Relaxed structures from a DFT study of interstitial F at the coincidence interface of NiAl(110) with N-terminated wurtzite AlN(000-1)

They can include metastable forms and reference structures, such as a clean host or a free molecule. Learned potentials proposed many of the starting structures, and made any amorphous part.

A periodic cell (Al98FN44Ni54), relaxed in r2SCAN with the first 38 atoms held:
197
Lattice="0 8.0993 0 -11.4542 0 0 0.2327 -0.3445 24.4566" pbc="T T T"
N -10.831 3.317 20.547
N -6.683 7.758 20.545
N -9.78 0.406 20.621
N -1.451 1.138 20.65
N -4.585 1.871 20.622
N -7.696 2.583 20.568
N -2.509 4.079 20.589
N -5.62 4.825 20.615
N -8.712 5.543 20.612
N -0.382 6.274 20.596
N -3.549 7.023 20.559
Al -2.155 5.847 21.09
Al -3.206 0.655 21.216
Al -6.334 1.389 21.159
Al -9.443 2.183 21.192
Al -1.115 2.923 21.241
Al -10.458 5.036 21.162
Al -5.301 6.611 21.161
Al -0.059 -0.08 21.291
Al -4.247 3.633 21.283
Al -7.349 4.309 21.256
Al -8.4 7.311 21.261
Ni -6.362 7.704 23.45
Ni -9.267 3.592 23.529
Ni -3.523 7.71 23.565
Al -10.706 1.596 23.739
Al -7.821 1.606 23.709
Al -4.938 1.633 23.685
Al -2.098 1.623 23.724
Ni -6.432 3.643 23.675
Ni -0.684 3.629 23.657
Ni -3.584 3.658 23.727
Al -7.819 5.661 23.746
Ni -9.199 7.661 23.707
Ni -0.631 7.693 23.741
Al -10.674 5.668 23.791
Al -4.978 5.652 23.759
Al -2.094 5.662 23.805
Al -10.906 3.979 1.221
Al -8.069 3.979 1.224
Al -8.016 8.035 1.223
Al -5.206 8.047 1.181
Al -2.358 8.042 1.23
Ni -9.47 1.935 1.264
Ni -6.617 1.983 1.264
Ni -3.78 1.984 1.292
Ni -0.908 1.954 1.289
Al -5.207 3.992 1.264
Al -2.332 3.992 1.253
Ni -9.454 6.01 1.325
Ni -6.629 5.997 1.333
Ni -3.791 6.02 1.3
Ni -0.887 6.015 1.303
Al -10.901 8.031 1.266
Ni -9.487 3.993 3.249
Al -10.925 1.97 3.27
Al -8.047 1.967 3.273
Al -5.182 1.971 3.276
Al -2.339 1.972 3.278
Ni -6.619 4 3.3
Ni -3.754 3.997 3.312
Ni -0.904 3.989 3.27
Al -10.924 6.016 3.312
Al -8.052 6.021 3.329
Al -5.182 6.023 3.32
Al -2.329 6.019 3.309
Ni -9.477 8.04 3.291
Ni -6.603 8.042 3.252
Ni -3.768 8.048 3.253
Ni -0.915 8.045 3.267
Ni -9.511 1.97 5.246
Ni -6.58 1.982 5.248
Al -8.033 -0.053 5.292
Al -5.168 -0.051 5.311
Al -10.939 -0.046 5.289
Al -2.339 -0.048 5.316
Ni -3.735 1.988 5.297
Ni -0.935 1.977 5.271
Al -10.943 4.008 5.298
Al -8.069 4.01 5.287
Al -5.169 4.007 5.33
Ni -9.522 6.039 5.348
Ni -6.594 6.007 5.343
Ni -3.733 6.019 5.344
Al -2.311 4.009 5.363
Ni -0.909 6.043 5.353
Al -8.034 1.999 7.178
Ni -6.584 -0.05 7.332
Ni -9.523 -0.044 7.285
Ni -0.891 -0.037 7.323
Al -10.984 2.008 7.252
Al -5.157 1.996 7.294
Ni -9.504 4.008 7.274
Ni -6.634 4.05 7.316
Al -8.067 6.043 7.317
Ni -3.723 -0.029 7.381
Al -2.329 1.987 7.388
Ni -3.756 4.02 7.408
Ni -0.891 4.008 7.44
Al -10.916 5.989 7.411
Al -5.168 6.049 7.376
Al -2.308 6.029 7.412
Ni -9.504 1.987 9.021
Ni -6.654 2.125 9.133
Al -8.056 0.124 9.229
Al -10.842 -0.055 9.342
Al -2.224 -0.055 9.379
Al -5.221 -0.011 9.357
Ni -0.803 1.924 9.406
Ni -3.864 1.99 9.45
Ni -10.793 3.955 9.42
Al -8.224 3.986 9.373
Al -2.343 3.965 9.417
Al -5.293 4.086 9.373
Ni -9.41 6.11 9.409
Ni -6.729 6.105 9.362
Ni -0.805 5.961 9.494
Ni -3.732 6.05 9.483
F -7.978 0.366 11.037
Ni -3.669 -0.039 11.205
Al -10.327 2.195 11.195
Ni -0.646 -0.061 11.288
Al -5.745 2.023 11.299
Ni -0.901 3.65 11.256
Ni -3.968 3.87 11.305
Ni -6.871 4.417 11.268
Al -10.706 5.439 11.299
Al -2.237 5.934 11.416
Al -5.214 6.152 11.353
Al -8.114 6.669 11.358
Al -2.419 1.913 11.502
N -9.552 2.146 12.976
N -3.166 0.758 13.11
N -6.257 1.455 13.064
N -0.098 -0.054 13.193
N -1.197 2.893 13.159
N -7.373 4.359 13.184
N -10.507 5.154 13.175
N -5.282 6.573 13.211
N -8.377 7.214 13.164
N -4.231 3.653 13.266
N -2.167 5.877 13.296
Al -9.792 0.366 13.635
Al -7.746 2.6 13.579
Al -10.878 3.367 13.691
Al -3.539 7.084 13.749
Al -6.644 7.792 13.695
Al -1.404 1.118 13.802
Al -4.555 1.908 13.788
Al -2.515 4.113 13.785
Al -5.638 4.793 13.769
Al -8.739 5.498 13.794
Al -0.421 6.33 13.8
N -7.72 2.577 15.543
N -9.779 0.383 15.567
N -10.831 3.333 15.599
N -6.664 7.768 15.601
N -1.454 1.13 15.67
N -4.574 1.861 15.662
N -2.491 4.08 15.684
N -5.625 4.805 15.664
N -8.746 5.523 15.666
N -0.403 6.283 15.687
N -3.542 7.048 15.654
Al -0.055 -0.053 16.227
Al -6.339 1.42 16.191
Al -9.446 2.132 16.169
Al -1.117 2.892 16.23
Al -4.244 3.63 16.233
Al -7.369 4.327 16.199
Al -10.487 5.083 16.232
Al -2.161 5.845 16.231
Al -5.295 6.573 16.202
Al -8.411 7.302 16.186
Al -3.199 0.69 16.256
N -0.072 -0.025 18.126
N -3.201 0.717 18.143
N -6.33 1.442 18.092
N -9.45 2.162 18.076
N -1.123 2.907 18.119
N -4.253 3.649 18.126
N -7.369 4.368 18.104
N -10.483 5.11 18.124
N -2.161 5.864 18.133
N -5.299 6.594 18.102
N -8.422 7.327 18.09
Al -9.783 0.417 18.712
Al -1.45 1.158 18.736
Al -4.59 1.899 18.71
Al -7.711 2.618 18.674
Al -10.828 3.346 18.669
Al -2.507 4.093 18.693
Al -5.63 4.834 18.703
Al -8.73 5.567 18.697
Al -0.4 6.311 18.691
Al -3.554 7.051 18.67
Al -6.681 7.781 18.656

A slab (Al98FN44Ni54, net moment 6.8 μB), relaxed in r2SCAN with the first 38 atoms held:
197
Lattice="0 8.0993 0 -11.4542 0 0 0 0 35.66" pbc="T T F"
N -9.78 0.406 13.835
N -4.585 1.871 13.835
N -7.696 2.583 13.781
N -10.831 3.317 13.76
N -2.509 4.079 13.802
N -5.62 4.825 13.829
N -8.712 5.543 13.826
N -0.382 6.274 13.809
N -3.549 7.023 13.772
N -6.683 7.758 13.758
N -1.451 1.138 13.863
Al -2.155 5.847 14.304
Al -3.206 0.655 14.429
Al -6.334 1.389 14.372
Al -9.443 2.183 14.405
Al -10.458 5.036 14.375
Al -5.301 6.611 14.374
Al -1.115 2.923 14.454
Al -4.247 3.633 14.496
Al -7.349 4.309 14.469
Al -8.4 7.311 14.474
Al -0.059 8.02 14.504
Ni -9.267 3.592 16.743
Ni -6.362 7.704 16.664
Ni -3.523 7.71 16.779
Al -7.821 1.606 16.923
Al -4.938 1.633 16.898
Al -2.098 1.623 16.938
Ni -6.432 3.643 16.889
Ni -0.684 3.629 16.87
Ni -3.584 3.658 16.941
Ni -9.199 7.661 16.92
Al -10.706 1.596 16.952
Al -10.674 5.668 17.004
Al -7.819 5.661 16.959
Al -4.978 5.652 16.973
Al -2.094 5.662 17.019
Ni -0.631 7.693 16.954
N -6.326 1.444 6.546
N -4.242 3.665 6.541
N -10.491 5.133 6.515
N -0.078 8.073 6.5
N -3.202 0.723 6.624
N -9.449 2.194 6.629
N -1.124 2.918 6.631
N -7.366 4.394 6.619
N -2.156 5.873 6.639
N -5.283 6.605 6.553
N -8.406 7.347 6.626
Al -9.85 0.407 6.948
Al -1.402 1.105 6.947
Al -4.621 1.936 6.921
Al -5.57 4.859 6.919
Al -0.35 6.331 6.904
Al -6.606 7.797 6.928
Al -7.655 2.588 6.962
Al -10.818 3.434 6.965
Al -2.547 4.087 6.974
Al -8.801 5.559 6.953
Al -3.589 7.039 6.977
N -9.772 0.4 8.892
N -1.465 1.147 8.892
N -4.56 1.859 8.895
N -7.714 2.622 8.902
N -10.828 3.327 8.91
N -2.481 4.087 8.912
N -5.63 4.804 8.892
N -8.729 5.556 8.896
N -0.418 6.29 8.902
N -3.518 7.028 8.921
N -6.675 7.759 8.904
Al -3.197 0.696 9.441
Al -6.317 1.422 9.38
Al -9.447 2.153 9.433
Al -1.121 2.892 9.439
Al -4.247 3.627 9.395
Al -7.361 4.376 9.435
Al -10.489 5.109 9.389
Al -2.142 5.844 9.442
Al -5.292 6.57 9.38
Al -8.406 7.315 9.431
Al -0.08 8.052 9.394
N -6.322 1.446 11.326
N -9.449 2.172 11.346
N -4.25 3.654 11.337
N -10.48 5.123 11.338
N -5.29 6.594 11.326
N -8.425 7.333 11.349
N -0.082 8.081 11.344
N -3.198 0.718 11.366
N -1.13 2.911 11.353
N -7.366 4.388 11.355
N -2.156 5.861 11.37
Al -6.671 7.783 11.837
Al -9.792 0.419 11.903
Al -1.453 1.159 11.92
Al -4.584 1.901 11.886
Al -7.701 2.623 11.862
Al -10.831 3.36 11.855
Al -2.51 4.093 11.883
Al -5.62 4.838 11.889
Al -8.735 5.573 11.894
Al -0.396 6.315 11.871
Al -3.549 7.051 11.851
Ni -9.239 1.586 18.949
Al -10.67 3.627 18.894
Al -7.841 3.628 18.891
Al -4.981 3.64 18.933
Al -2.097 3.64 18.925
Al -10.668 7.684 18.94
Al -7.79 7.687 18.892
Al -4.976 7.699 18.852
Al -2.121 7.695 18.91
Ni -6.389 1.63 18.951
Ni -3.549 1.633 18.977
Ni -0.671 1.608 18.975
Ni -6.403 5.649 19.004
Ni -9.223 5.661 18.994
Ni -3.56 5.671 18.974
Ni -0.652 5.665 18.976
Ni -9.248 3.634 20.931
Ni -0.657 3.636 20.936
Ni -6.388 7.688 20.925
Ni -3.546 7.691 20.928
Al -10.678 1.613 20.963
Al -7.824 1.609 20.965
Al -4.969 1.613 20.966
Al -2.102 1.614 20.972
Ni -6.405 3.637 20.975
Ni -3.534 3.641 20.969
Al -10.681 5.659 20.982
Al -7.825 5.662 20.997
Al -4.965 5.665 20.985
Al -2.096 5.665 20.977
Ni -9.238 7.686 20.973
Ni -0.667 7.69 20.959
Ni -9.253 1.598 22.988
Ni -6.395 1.617 22.969
Ni -3.541 1.619 22.977
Ni -0.654 1.602 22.976
Al -10.679 3.637 22.985
Al -7.843 3.632 22.995
Al -4.974 3.636 22.997
Al -2.071 3.64 22.988
Ni -6.395 5.644 23.003
Ni -9.264 5.672 23.014
Ni -3.529 5.65 22.985
Ni -0.651 5.672 23.007
Al -10.682 7.685 22.99
Al -7.808 7.686 23
Al -4.971 7.685 22.986
Al -2.11 7.684 22.985
Al -10.68 1.639 25.01
Al -7.816 1.605 24.997
Al -4.986 1.622 25.013
Al -2.108 1.61 24.95
Ni -9.242 3.641 25.037
Ni -3.53 3.642 24.983
Ni -0.617 3.638 25.05
Al -7.816 5.675 25.003
Al -4.967 5.669 25.011
Al -2.101 5.672 24.992
Ni -9.263 7.68 25.035
Ni -3.57 7.693 25.027
Ni -0.63 7.684 25.019
Ni -6.444 3.651 25.053
Al -10.682 5.63 25.059
Ni -6.39 7.695 25.062
Ni -9.284 1.572 26.934
Ni -0.711 1.625 26.917
Ni -3.503 1.606 26.972
Ni -6.423 1.664 27.039
Al -4.925 3.654 26.968
Al -2.099 3.657 26.963
Ni -9.185 5.695 26.995
Ni -6.419 5.672 27.024
Ni -3.542 5.707 27.016
Ni -0.695 5.68 27.01
Al -2.092 7.699 26.974
Al -10.63 7.681 27.121
Al -7.836 7.736 27.105
Al -5.028 7.715 27.131
Al -7.956 3.541 27.164
Ni -10.593 3.664 27.163
Al -10.793 1.802 28.834
Ni -6.186 3.725 28.881
Ni -3.49 3.669 28.917
Ni -0.844 3.685 28.888
Al -10.705 5.524 28.946
Ni -3.455 7.722 28.914
Ni -0.744 7.718 28.89
Al -4.908 1.646 29.024
Al -7.829 5.433 28.979
Al -4.896 5.71 29.123
Al -2.113 1.636 29.156
Al -2.105 5.71 29.189
F -9.235 5.605 30.125

A slab (Al98FN44Ni54, net moment 6.8 μB), relaxed in r2SCAN with the first 38 atoms held:
197
Lattice="0 8.0993 0 -11.4542 0 0 0 0 35.66" pbc="T T F"
N -9.78 0.406 13.835
N -4.585 1.871 13.835
N -7.696 2.583 13.781
N -10.831 3.317 13.76
N -2.509 4.079 13.802
N -5.62 4.825 13.829
N -8.712 5.543 13.826
N -0.382 6.274 13.809
N -3.549 7.023 13.772
N -6.683 7.758 13.758
N -1.451 1.138 13.863
Al -2.155 5.847 14.304
Al -3.206 0.655 14.429
Al -6.334 1.389 14.372
Al -9.443 2.183 14.405
Al -10.458 5.036 14.375
Al -5.301 6.611 14.374
Al -1.115 2.923 14.454
Al -4.247 3.633 14.496
Al -7.349 4.309 14.469
Al -8.4 7.311 14.474
Al -0.059 8.02 14.504
Ni -9.267 3.592 16.743
Ni -6.362 7.704 16.664
Ni -3.523 7.71 16.779
Al -7.821 1.606 16.923
Al -4.938 1.633 16.898
Al -2.098 1.623 16.938
Ni -6.432 3.643 16.889
Ni -0.684 3.629 16.87
Ni -3.584 3.658 16.941
Ni -9.199 7.661 16.92
Al -10.706 1.596 16.952
Al -10.674 5.668 17.004
Al -7.819 5.661 16.959
Al -4.978 5.652 16.973
Al -2.094 5.662 17.019
Ni -0.631 7.693 16.954
N -6.326 1.444 6.546
N -4.243 3.665 6.541
N -10.491 5.133 6.516
N -0.078 8.073 6.5
N -3.202 0.723 6.624
N -9.449 2.194 6.63
N -1.124 2.918 6.631
N -7.366 4.394 6.619
N -2.156 5.873 6.639
N -5.283 6.605 6.552
N -8.406 7.347 6.626
Al -9.85 0.407 6.948
Al -1.402 1.105 6.947
Al -4.621 1.936 6.921
Al -5.57 4.859 6.919
Al -0.35 6.331 6.905
Al -6.606 7.796 6.928
Al -7.655 2.588 6.962
Al -10.818 3.434 6.966
Al -2.547 4.087 6.974
Al -8.8 5.559 6.953
Al -3.589 7.039 6.976
N -9.772 0.4 8.892
N -1.465 1.147 8.892
N -4.56 1.859 8.895
N -7.714 2.622 8.901
N -10.828 3.327 8.91
N -2.481 4.087 8.912
N -5.63 4.804 8.892
N -8.729 5.556 8.896
N -0.418 6.29 8.902
N -3.518 7.028 8.92
N -6.675 7.759 8.903
Al -3.197 0.696 9.441
Al -6.317 1.422 9.38
Al -9.447 2.153 9.433
Al -1.121 2.892 9.439
Al -4.247 3.627 9.395
Al -7.361 4.376 9.434
Al -10.489 5.109 9.389
Al -2.142 5.844 9.442
Al -5.292 6.57 9.381
Al -8.406 7.315 9.431
Al -0.08 8.052 9.394
N -6.322 1.446 11.326
N -9.449 2.172 11.346
N -4.25 3.654 11.337
N -10.48 5.123 11.338
N -5.29 6.594 11.326
N -8.425 7.333 11.349
N -0.082 8.081 11.344
N -3.198 0.718 11.366
N -1.13 2.911 11.353
N -7.366 4.388 11.355
N -2.156 5.861 11.37
Al -6.671 7.782 11.837
Al -9.792 0.419 11.903
Al -1.453 1.158 11.92
Al -4.584 1.901 11.886
Al -7.701 2.623 11.862
Al -10.831 3.36 11.855
Al -2.51 4.093 11.883
Al -5.62 4.838 11.889
Al -8.735 5.573 11.894
Al -0.396 6.315 11.871
Al -3.549 7.052 11.851
Ni -9.24 1.587 18.944
Ni -6.388 1.63 18.949
Al -10.67 3.629 18.892
Al -7.84 3.629 18.891
Al -4.98 3.64 18.932
Al -2.098 3.642 18.924
Al -10.668 7.685 18.941
Al -7.789 7.687 18.894
Al -4.976 7.698 18.854
Al -2.122 7.695 18.91
Ni -3.548 1.633 18.981
Ni -0.672 1.609 18.973
Ni -6.403 5.65 19.004
Ni -9.223 5.663 18.997
Ni -3.56 5.671 18.972
Ni -0.651 5.667 18.976
Ni -9.249 3.632 20.928
Ni -0.659 3.638 20.932
Ni -6.385 7.689 20.929
Ni -3.544 7.689 20.933
Al -10.683 1.612 20.961
Al -7.822 1.609 20.959
Al -4.964 1.613 20.969
Al -2.103 1.614 20.973
Ni -6.403 3.637 20.971
Ni -3.534 3.643 20.968
Al -10.68 5.66 20.986
Al -7.827 5.663 21.001
Al -4.966 5.666 20.986
Al -2.095 5.665 20.979
Ni -9.241 7.688 20.977
Ni -0.671 7.69 20.958
Ni -9.258 1.593 22.969
Ni -6.39 1.62 22.968
Ni -3.53 1.62 22.992
Ni -0.665 1.6 22.979
Al -10.682 3.635 22.978
Al -7.845 3.634 22.983
Al -4.971 3.638 22.989
Al -2.072 3.64 22.987
Ni -6.397 5.646 23.006
Ni -9.269 5.672 23.036
Ni -3.529 5.654 22.989
Ni -0.648 5.669 23.01
Al -10.686 7.685 22.992
Al -7.81 7.686 22.997
Al -4.969 7.688 22.986
Al -2.105 7.685 22.991
Al -10.702 1.642 24.997
Al -7.814 1.61 24.976
Al -4.984 1.625 25.012
Al -2.077 1.616 24.993
Ni -9.245 3.631 25.008
Ni -3.534 3.641 24.976
Ni -0.621 3.646 25.034
Ni -6.443 3.65 25.026
Al -7.824 5.676 25.02
Al -4.974 5.675 25.012
Al -2.1 5.679 24.992
Ni -9.266 7.692 25.03
Ni -3.564 7.706 25.026
Ni -0.624 7.684 25.026
Al -10.669 5.631 25.093
Ni -6.395 7.698 25.051
Ni -9.287 1.6 26.875
Al -2.109 3.655 26.939
Ni -3.513 1.613 26.972
Ni -6.438 1.676 27.023
Al -4.943 3.662 26.964
Ni -6.434 5.672 27.032
Ni -3.547 5.713 26.999
Ni -0.707 5.692 27.016
Ni -9.158 5.755 27.044
Al -2.095 7.717 26.971
Ni -0.611 1.64 27.056
Al -7.955 3.572 27.143
Ni -10.588 3.694 27.107
Al -10.641 7.704 27.128
Al -5.039 7.72 27.123
Al -7.826 7.766 27.109
Ni -0.869 3.688 28.847
Al -10.559 2.027 28.931
Ni -6.206 3.724 28.879
Ni -3.499 3.667 28.9
Al -10.677 5.471 28.933
Ni -3.477 7.728 28.908
Ni -0.803 7.665 28.88
Al -4.926 1.653 29.019
Al -2.11 1.635 29.137
Al -7.882 5.437 29.06
Al -4.916 5.709 29.097
Al -2.133 5.697 29.18
F -9.823 1.635 30.365

A slab (Al98FN44Ni54, net moment 6.8 μB), relaxed in r2SCAN with the first 38 atoms held:
197
Lattice="0 8.0993 0 -11.4542 0 0 0 0 35.66" pbc="T T F"
N -9.78 0.406 13.835
N -4.585 1.871 13.835
N -7.696 2.583 13.781
N -10.831 3.317 13.76
N -2.509 4.079 13.802
N -5.62 4.825 13.829
N -8.712 5.543 13.826
N -0.382 6.274 13.809
N -3.549 7.023 13.772
N -6.683 7.758 13.758
N -1.451 1.138 13.863
Al -2.155 5.847 14.304
Al -3.206 0.655 14.429
Al -6.334 1.389 14.372
Al -9.443 2.183 14.405
Al -10.458 5.036 14.375
Al -5.301 6.611 14.374
Al -1.115 2.923 14.454
Al -4.247 3.633 14.496
Al -7.349 4.309 14.469
Al -8.4 7.311 14.474
Al -0.059 8.02 14.504
Ni -9.267 3.592 16.743
Ni -6.362 7.704 16.664
Ni -3.523 7.71 16.779
Al -7.821 1.606 16.923
Al -4.938 1.633 16.898
Al -2.098 1.623 16.938
Ni -6.432 3.643 16.889
Ni -0.684 3.629 16.87
Ni -3.584 3.658 16.941
Ni -9.199 7.661 16.92
Al -10.706 1.596 16.952
Al -10.674 5.668 17.004
Al -7.819 5.661 16.959
Al -4.978 5.652 16.973
Al -2.094 5.662 17.019
Ni -0.631 7.693 16.954
N -6.326 1.444 6.546
N -4.243 3.665 6.541
N -10.491 5.133 6.516
N -0.078 8.073 6.5
N -3.202 0.723 6.624
N -9.449 2.194 6.629
N -1.124 2.918 6.631
N -7.366 4.394 6.619
N -2.156 5.873 6.639
N -5.283 6.605 6.552
N -8.406 7.347 6.626
Al -9.85 0.407 6.948
Al -1.402 1.105 6.947
Al -4.621 1.936 6.921
Al -5.57 4.859 6.919
Al -0.35 6.331 6.904
Al -6.606 7.796 6.928
Al -7.655 2.588 6.962
Al -10.818 3.434 6.965
Al -2.547 4.087 6.974
Al -8.801 5.559 6.952
Al -3.588 7.039 6.976
N -9.772 0.4 8.892
N -1.465 1.147 8.892
N -4.56 1.859 8.895
N -7.714 2.622 8.901
N -10.828 3.327 8.91
N -2.481 4.087 8.912
N -5.63 4.804 8.892
N -8.729 5.556 8.896
N -0.418 6.29 8.902
N -3.518 7.028 8.92
N -6.675 7.759 8.903
Al -3.197 0.696 9.441
Al -6.317 1.422 9.38
Al -9.447 2.153 9.433
Al -1.121 2.892 9.439
Al -4.247 3.627 9.395
Al -7.361 4.376 9.434
Al -10.489 5.109 9.389
Al -2.142 5.844 9.442
Al -5.292 6.57 9.381
Al -8.406 7.315 9.431
Al -0.08 8.052 9.394
N -6.322 1.446 11.326
N -9.449 2.172 11.346
N -4.25 3.654 11.337
N -10.48 5.123 11.338
N -5.29 6.594 11.326
N -8.425 7.333 11.349
N -0.082 8.081 11.344
N -3.198 0.718 11.366
N -1.13 2.911 11.353
N -7.366 4.388 11.355
N -2.156 5.861 11.37
Al -6.671 7.782 11.837
Al -9.792 0.419 11.903
Al -1.453 1.158 11.92
Al -4.584 1.901 11.886
Al -7.701 2.623 11.862
Al -10.831 3.359 11.855
Al -2.51 4.093 11.883
Al -5.62 4.838 11.889
Al -8.735 5.574 11.894
Al -0.396 6.315 11.871
Al -3.549 7.052 11.851
Ni -9.24 1.585 18.949
Al -10.671 3.628 18.89
Al -7.841 3.627 18.887
Al -4.98 3.64 18.929
Al -2.097 3.641 18.925
Al -10.668 7.684 18.942
Al -7.79 7.687 18.895
Al -4.978 7.698 18.856
Al -2.121 7.695 18.914
Ni -6.39 1.629 18.951
Ni -3.549 1.631 18.98
Ni -0.671 1.608 18.976
Ni -6.404 5.649 19
Ni -9.224 5.661 18.993
Ni -3.56 5.672 18.973
Ni -0.651 5.667 18.976
Ni -9.247 3.633 20.921
Ni -0.655 3.637 20.931
Ni -6.393 7.687 20.934
Ni -3.55 7.692 20.936
Al -10.677 1.612 20.964
Al -7.823 1.609 20.966
Al -4.973 1.613 20.967
Al -2.1 1.613 20.975
Ni -6.407 3.639 20.961
Ni -3.537 3.642 20.965
Al -10.678 5.661 20.983
Al -7.827 5.663 20.996
Al -4.967 5.668 20.981
Al -2.097 5.667 20.977
Ni -9.237 7.685 20.982
Ni -0.663 7.69 20.965
Ni -9.251 1.604 22.984
Ni -6.398 1.628 22.978
Ni -3.551 1.614 22.977
Ni -0.645 1.601 22.98
Al -10.674 3.638 22.978
Al -7.843 3.635 22.985
Al -4.974 3.638 22.985
Al -2.078 3.64 22.974
Ni -6.399 5.644 22.992
Ni -9.261 5.673 23.021
Ni -3.539 5.66 22.985
Ni -0.645 5.675 23.002
Al -10.667 7.688 23.008
Al -7.809 7.691 23.018
Al -4.988 7.689 23.001
Al -2.108 7.686 22.985
Al -2.113 1.606 24.943
Al -10.676 1.644 25.016
Al -7.815 1.614 24.997
Al -4.989 1.617 25.013
Ni -9.231 3.644 25.034
Ni -6.43 3.646 25.031
Ni -3.533 3.643 24.974
Ni -0.643 3.635 25.006
Al -7.817 5.67 25.003
Al -4.976 5.675 24.999
Al -2.098 5.678 24.979
Ni -3.577 7.693 25.026
Ni -0.62 7.688 25.018
Al -10.68 5.629 25.061
Ni -9.231 7.691 25.087
Ni -6.433 7.698 25.131
Ni -9.259 1.588 26.936
Ni -0.726 1.619 26.913
Al -2.095 3.658 26.944
Ni -3.504 1.609 26.965
Ni -6.427 1.684 27.023
Al -4.933 3.657 26.971
Ni -6.428 5.643 26.981
Ni -9.173 5.683 26.983
Ni -3.534 5.702 26.984
Ni -0.696 5.682 27.003
Al -2.092 7.695 26.971
Ni -10.636 3.635 27.07
Al -10.637 7.677 27.113
Al -5.023 7.712 27.126
Al -7.949 3.577 27.183
Al -7.825 7.78 27.371
Al -10.776 1.808 28.81
Ni -3.475 3.667 28.899
Ni -0.843 3.661 28.868
Ni -6.213 3.78 28.887
Al -10.656 5.431 28.902
Ni -3.46 7.721 28.906
Ni -0.744 7.726 28.885
Al -4.927 1.673 29.008
Al -7.84 5.595 29.049
Al -4.867 5.698 29.085
Al -2.116 1.628 29.154
Al -2.088 5.707 29.155
F -7.756 7.405 29.257
